Simulation summary

| crystal | symmetry | system | functional | remark | result |
|---|---|---|---|---|---|
| Ge(100)-(2×1), with one H on each dimer atom | - | surface Ge atom (bonded to 3 Ge, and to Sn of the adsorbate; level with the adsorbate-free surface's top heavy atom) beside the adsorbed product of the step Ge-H* + Sn(NMe2)4 → Ge-Sn(NMe2)3* + HNMe2, coverage 0.78 per nm² | r2SCAN ΔSCF on r2SCAN+rVV10 geometries | its lab check passed, but had no case like this; a 3p hole stands in for the 3d one; the product may have lower forms | binding energy Eb of the germanium 3d5/2 level with respect to the vacuum level of the surface without adsorbates (calibrated to one measured line) 33.68 eV; XPS chemical shift of Ge 3d5/2 from the substrate component 0.02 eV; initial-state contribution to the Ge 3d5/2 core-level shift relative to the substrate peak -0.03 eV; Ge 3d5/2 XPS shift due to final-state effects, measured from the substrate's own peak 0.05 eV |
| reaction Ta((CH3)3CN)(N(CH3)2)(NH)* + H* → Ta((CH3)3CN)(NH)* + HN(CH3)2* on N-terminated ε-TaN(10-11) | - | - | harmonic transition-state theory on RPBE//rev-vdW-DF2 | the saddle is only one stage's, and another may be higher; DFT didn't follow the whole path | 200 °C forward rate constant per site at unit coverages, log10(k/s⁻¹) -13.4; 300 °C forward rate constant per site at unit coverages, log10(k/s⁻¹) -8.7; 400 °C forward rate constant per site at unit coverages, log10(k/s⁻¹) -5.4; log10 of the site-normalized backward rate constant in s⁻¹ at unit coverages, 300 °C 2.9 |
| acid hydrolysis of the Ge–Si bond in the SiGe cluster model GeH(SiH3)(OH)-SiH3 by aqueous H3O⁺ | - | with 3 extra water molecules treated explicitly, 1 mol L⁻¹ etchant, direct pathway involving no adduct | r2SCAN-D4/SMD//B3LYP-D4 | this method missed its lab check; a structure keeps a stray imaginary mode; probably too high, as the hydronium must stay beside the bond; ωB97M-V's barriers for Ge and SiGe are far above those from measured etch rates | Gibbs free energy of activation ΔG‡ at 25 °C for the greatest climb from the reactants or any previously reached minimum 177.8 kJ/mol; log10 of the per-bond transition state theory rate in s⁻¹ at 25 °C in 1 M etchant -18.4 |
| Ru2Al3 | I4/mmm | Os2Al3-type structure, in shear on (110) along [1-10], other stresses relaxed | DFT (r2SCAN) | - | min. phonon freq. (17.5% shear strain, small-supercell q-points, excl. Γ acoustic modes, imaginary if < 0) 2.86 THz |
| C | Fd-3m | Na on C's site, charge 0, spin 3/2, about Td symmetry, nucleus: C with 4 C at 1.54 to 1.55 Å, 2.54 Å from the atom with the most spin, mean of 12 alike | DD-PBE0 on HSE06 geometries | - | ¹³C isotropic hyperfine parameter a_iso 3.56 MHz; ¹³C anisotropic hyperfine parameter b (A∥ = a + 2b) -0.43 MHz; net unpaired spin inside the atomic Voronoi polyhedron 0.014 electrons |
| amorphous indium zinc oxide with an atomic In:Zn ratio of 1:5 | - | 78 O atoms, quenched sample no. 6, free of defects | LAK on r2SCAN geometries | such values missed their lab check; a learned potential made the glass | average absolute nuclear quadrupole coupling constant C_Q of ¹⁷O across all sites 2.42 MHz; mean absolute value of C_Q (e²qQ/h) for ¹⁷O at the 8 sites bound to 3 metal centres 3.28 MHz; mean absolute value of C_Q (e²qQ/h) for ¹⁷O at the 69 sites bound to 4 metal centres 2.34 MHz |
| amorphous Ga-Zn oxide (Ga:Zn = 5:1) | - | O atom (bonded to 3 Ga; 3.08 Å from the defect) at interstitial H (charge -1; as H on metal; nearest metals Ga at 1.5 Å, Ga at 2.4 Å, Ga at 2.6 Å, Ga at 3.0 Å and Ga at 3.1 Å) | DFT (r2SCAN) | such values missed their lab check; a learned potential made the glass; usually not the lowest form at this charge | nuclear quadrupole coupling constant C_Q of ¹⁷O 5.47 MHz; EFG asymmetry parameter η 0.38 |
| Si-Ge bond oxidation in an aqueous medium with H2O2 as the oxidizing agent (SiGe represented by a SiF3-Ge(SiH3)3 cluster) | - | stepwise oxidation mechanism, 3 additional explicit waters, etchant concentration 1 mol/L | LC-ωPBE-D3(BJ)/SMD//B3LYP-D4 | this method missed its lab check | G(reactant complex) − G(separated reactants) at 25 °C 33.9 kJ/mol; Gibbs free energy of the first transition state (Si-O bond formation and H transfer) relative to the separated reactants at 25 °C 29.7 kJ/mol; free energy of the adduct intermediate relative to the isolated reactants at 25 °C 27.5 kJ/mol; ΔG(TS2) vs. separated reactants (Ge–O forming, Si–Ge and O–O breaking, H transfer, 25 °C) 74.1 kJ/mol; ΔG(separated reactants → product complex) at 25 °C -423.9 kJ/mol |
| amorphous In-Ga-Zn oxide (In:Ga:Zn = 2:3:1) | - | O atom (bonded to 2 In, 1 Ga and 1 Zn at 1.88 to 2.31 Å), defect-free, quenched sample 8 | LAK on r2SCAN geometries | such values missed their lab check; a learned potential made the glass | nuclear quadrupole coupling constant C_Q of ¹⁷O 5.33 MHz |
| ScCl2(H2O)–OSc(OH)2(H2O) + H2O (aqueous Sc–O cleavage, Sc2O3 cluster model) | - | extra explicit H2O: 3, medium: pure water, reaction: hydrolysis | r2SCAN-D4/SMD//B3LYP-D4 | this method missed its lab check; includes the metal's uptake of water; the metal may hold too few waters; forms with a further bridge, which can be much lower, were left out | G(reactant complex) − G(separated reactants) at 25 °C -103.9 kJ/mol; G(TS) − ΣG(isolated reactants) for Sc–O bond cleavage at 25 °C -54.6 kJ/mol; ΔG(separated reactants → product complex) at 25 °C -71.1 kJ/mol |
| clean TiN(100) surface | - | surface Ti atom (bonded to 5 N, and to N of the adsorbate; level with the adsorbate-free surface's top heavy atom; one of 2 alike) beside the adsorbed product of the step N2H4 → NHNH2* + H* (N2H4 dissociates at a bond to H), surface concentration Γ = 0.86 nm⁻² | r2SCAN on r2SCAN+rVV10 geometries | the program warned about the relaxation's electronic state; the product may have lower forms | Bader effective charge of titanium in the ground state 1.89 e; Bader charge on Ti in the core-hole state, including the charge of the hole 1.51 e; initial-state ΔBE(Ti 2p3/2) range across like atoms (max − min) 0.07 eV |
| amorphous In-Ga-Zn oxide (In:Ga:Zn = 1:2:1) | - | O atom (bonded to 2 Ga and 2 Zn; 2.97 Å from the defect) at interstitial H (charge -1; as H on metal; nearest metals Ga at 1.6 Å, Zn at 2.2 Å, Zn at 2.6 Å, Ga at 3.1 Å and Ga at 3.2 Å) | HSE06 on r2SCAN geometries | such values missed their lab check; a learned potential made the glass; usually not the lowest form at this charge; includes a lasting rearrangement of the glass | nuclear quadrupole coupling constant C_Q of ¹⁷O 1.68 MHz |
| amorphous In-Ga-Zn oxide (In:Ga:Zn = 2:1:3) | - | O atom (neighbours Ga at 1.92 Å (which has 5 O), Zn at 1.98 Å (5 O), Zn at 1.98 Å (4 O), Ga at 2.14 Å (4 O); 2.7 Å from the defect) at an O vacancy (charge 0; the missing O was bonded to 1 In, 1 Ga and 2 Zn; nearest metals Ga at 1.7 Å, In at 1.9 Å, Zn at 2.0 Å, Zn at 2.6 Å and Ga at 2.8 Å), 1 eV broadening, energy scale calibrated to ZnO's measured peak | LAK with a full core hole on r2SCAN geometries | such values missed their lab check; a learned potential made the glass; it may ionize in a larger cell | oxygen K-edge XAS onset (0.25 Mb cross-section threshold) 531.81 eV; centre of gravity of the oxygen K-edge X-ray absorption spectrum over 528–548 eV 539.06 eV; O K-edge XAS peak position (1st of 3 peaks) 533.1 eV; energy of the 2nd of 3 peaks in the O K-edge XANES 540.3 eV; energy of the 3rd of 3 absorption maxima at the oxygen K edge 542.4 eV |
| amorphous In-Zn oxide (In:Zn = 1:3) | - | O vacancy (charge +2) | DFT (r2SCAN) | not checked against measurements; a learned potential made the glass; with the core hole its sign may differ; some sites include a lasting rearrangement of the glass | 1σ spread of the initial-state O 1s core-level shift over 34 defect sites, each averaged over all O within 4 Å of the defect, referenced to the same atoms without the defect 0.10 eV |
| Al(CH3)3I(ads) → Al(CH3)3(ads) + I(ads) on Al/Cu-terminated θ-CuAl2(101) | - | - | r2SCAN+rVV10//rev-vdW-DF2 | this method puts whole depositions too far uphill | energy change of the surface reaction, each species adsorbed on its own -0.55 eV |
| rutile TiO2, clean (110) surface | - | ordered monolayer of the carboxylic acid C8H8O2 (R-COOH → RCOO* + H*, R = benzyl, H* on a surface anion), 5.23 molecules/nm², 2 per cell | optB88-vdW on rev-vdW-DF2 geometries | not checked against measurements; sensitive to the slab's thickness; not every molecule is bonded to the surface; protons moved, so the layer isn't quite the equation's product | energy change per molecule on reaction of the gas with the uncoated surface (negative if energy is released) -1.82 eV |
| tetragonal P4mm PbZr0.5Ti0.5O3(001) slab between two Ni-terminated NiAl(001) contacts held at the same potential | - | 17 cation planes thick, ending in PbO, ordered alloy, CsCl-type NiAl strained to fit the film, abrupt single-domain model, planes counted from the interface that the polarization points away from | r2SCAN+rVV10 | not checked against measurements | mean QTAIM charge of the cations in cation plane 7 1.40 e; mean QTAIM charge of the cations in cation plane 8 2.46 e; mean QTAIM charge of the cations in cation plane 9 1.40 e; mean QTAIM charge of the cations in cation plane 10 2.46 e; mean QTAIM charge of the cations in cation plane 11 1.40 e; mean QTAIM charge of the cations in cation plane 12 2.46 e |
| cubic In2O3 | - | C-on-O substitution adjacent to a F-on-O substitution, charge 0, spin 1/2, about C1 symmetry, nucleus: In with 4 O at 2.11 to 2.23 Å and 1 C at 2.17 Å, 2.17 Å from the atom with the most spin | DD-PBE0 on HSE06 geometries | this charge is never the stable one; the sign means little, as η is near 1 | ¹¹⁵In nuclear quadrupole coupling constant -357 MHz |
| amorphous InGaZnO4 | - | In atom (bonded to 6 O; 3.10 Å from the defect) at an O vacancy (charge +2; the missing O was bonded to 2 Ga and 1 Zn; nearest metals Zn at 2.1 Å, Ga at 2.4 Å, Zn at 2.9 Å, Ga at 2.9 Å and In at 3.1 Å) | DFT (r2SCAN) | such values missed their lab check, which had only other elements; a learned potential made the glass | ¹¹⁵In quadrupolar coupling constant C_Q 154 MHz; EFG asymmetry parameter η 0.08 |
| amorphous SiO2 on an amorphous InGaZnO4 substrate | - | added N atom (bonded to 1 Ga at 1.87 Å, 2 In at 2.09 to 2.11 Å and 1 Zn at 2.18 Å; 1.3 Å into the amorphous InGaZnO4 from the interface) at an O vacancy with added N (charge -1; 1.3 Å into the amorphous InGaZnO4 from the interface) in a stack | PBEsol ΔSCF on HSE06 geometries | atoms' shifts narrowly missed their lab check; one small model of the interface | N 1s photoelectron binding energy Eb (from the a-InGaZnO4 valence-band top, scale anchored to one experimental line) 394.76 eV |
| Si dangling bond (backed by two O and one Si) with added SH near the interface of SiO2 on Si0.75Ge0.25(110) strained to Si | - | 1.4 Å into the a-SiO2 from interface 1 | hybrid DFT (HSE06) | one site in one model; shallow levels aren't counted; a lower structure may be missing; its depth differs with its charge | equilibrium defect charge state across the full band gap of Si0.75Ge0.25 0.00 e |
| a shorted capacitor of wurtzite Al0.86B0.14N (0001) between Ti-ended TiN(111) electrodes | - | 8 cation planes thick, ordered alloy with zigzag chains of the rarer cation, rock-salt TiN strained to fit the film, single domain | LDA on r2SCAN+rVV10 geometries | not checked against measurements; an interface reacted | electric field across the film thickness (negative when opposing the polarisation) 2.2 MV/cm |
| amorphous In-Ga-Zn oxide (In:Ga:Zn = 5:1:3) | - | Zn atom (neighbours O at 1.90, 1.94, 1.99 and 2.04 Å; nearest metal Zn at 3.08 Å; 2.09 Å from the defect) at an O vacancy (charge +2; the missing O was bonded to 3 In and 1 Zn; nearest metals Zn at 2.1 Å, In at 2.5 Å, In at 2.6 Å, In at 2.8 Å and Zn at 3.1 Å) | HSE06 ΔSCF on r2SCAN geometries | not checked against measurements; a learned potential made the glass; includes a lasting rearrangement of the glass; without the cell's charged background, about 0.2 eV higher per unit of positive charge | core-electron binding energy shift ΔCEBE of Zn 2p from the Zn mean in the defect-free film -0.63 eV |
| RuSi | Pm-3m | dissolved Pd, rich limits set by the pure elements or spontaneous vacancies, ignoring other compounds | RPBE on r2SCAN geometries | not checked against measurements | equilibrium Ea for interstitial diffusion from the ground-state site, Ru-rich 6.63 eV; equilibrium Ea for interstitial diffusion from the ground-state site, Si-rich 7.10 eV |
| substitutional Co on Si sites at the MoSi2(110)/TiN(111) interface (tetragonal MoSi2, Ti-terminated TiN) | - | solute at its lowest-energy site, one per 0.71 nm², with TiN strained 0.9% and 0.6% to fit a 4:9 surface-cell match at 0.1° rotation | DFT (r2SCAN) | an idealized interface, with no sites tried inside the TiN | closest Co-Si separation at the solute atom 2.48 Å; closest Co-Ti separation at the solute atom 2.56 Å; closest Co-Mo separation at the solute atom 2.67 Å; closest Co-N separation at the solute atom 3.34 Å; Co solute charge from Bader analysis -0.38 e; m_Hirshfeld of the Co solute 1.73 Bohr magnetons |
| diamond cubic Si | Fd-3m, #227 | substitutional Al adjacent to the C interstitial, spin-polarized, total moment 1 μB at charge state 0 and 0 μB at charge state -1, not the lowest-energy structure but a metastable one at charge state 0 | hybrid DFT (HSE06) | - | acceptor ionization energy (0/-) 0.65 eV; E_CBM - E(0/-) 0.49 eV |
| siloxane-bridged (0001) face of α-quartz SiO2, starting bare, with an added HF loading of 3.5 per nm² | - | recoil ejection of SiF(OH) from the surface, recoil group: whole SiF(OH), direction: outward normal, Si-O bonds to surface: 2, depth of group's Si below highest atom: 2.08 Å, cell: 1.44 nm², temperature: 0 K | HSE06 on r2SCAN geometries | not checked against measurements | frozen-geometry removal energy E_rem of neutral SiF(OH) 10.80 eV |
| amorphous indium gallium oxide with an atomic In:Ga ratio of 1:1 | - | O atom (bonded to 2 In and 1 Ga; to 2 In and 2 Ga without the defect; 3.01 Å from the defect) at interstitial H (charge +1; as a hydroxyl; nearest metals In at 2.5 Å, Ga at 2.7 Å, In at 2.7 Å, In at 2.8 Å and Ga at 2.9 Å) | DFT (r2SCAN) | such values missed their lab check; a learned potential made the glass | nuclear quadrupole coupling constant C_Q of ¹⁷O 2.95 MHz; EFG asymmetry parameter η 0.35 |
| reaction SiCl4* → SiCl3* + Cl* on Si-terminated PtSi(011) (axes b < a < c) precovered with 3.8 PF3 per nm² | - | A = 1.58 nm² | rev-vdW-DF2 | the layer has a lower arrangement that the search missed; the barrier may be too high, as the path starts above the reactants' lowest state; the surface itself rearranges; the layer rearranges into a higher form than its reference, and a lower one may exist | length of the breaking Si-Cl bond in the transition state 2.12 Å; rigid-slab imaginary frequency at the first-order saddle point, given as a positive number 65 cm⁻¹; net QTAIM charge on the adsorbate in the transition state -0.27 e; zero-point vibrational energy correction to the forward reaction barrier -0.02 eV |
| an O vacancy near the interface of HfO2 on Ga-terminated GaAs(001) | - | 0.4 Å into the amorphous HfO2 from interface 2, the lower cation-terminated (001) face of GaAs against HfO2, at a site bonded to 2 Ga + 1 Hf | DFT (r2SCAN) | one site in one model; one charge is only metastable; a lower structure may be missing; the same calculation in HSE06 missed its lab check | +2/0 CTL relative to the GaAs VBM -0.18 eV |
| bcc Fe | Im-3m, #229 | substitutional Re | DFT (PBEsol) | - | solute local moment -0.3 Bohr magnetons; change in total magnetic moment due to the defect -2.2 Bohr magnetons |
| bimolecular gas-phase insertion step SiCl2 + WBr5 → W(SiBrCl2)Br4 | - | - | ωB97X-D3(BJ) | the bond is only partly broken in the product | ΔrS(298 K, 1 bar) -187.6 J/(mol K); zero-point vibrational energy contribution to the heat of reaction 6.5 kJ/mol |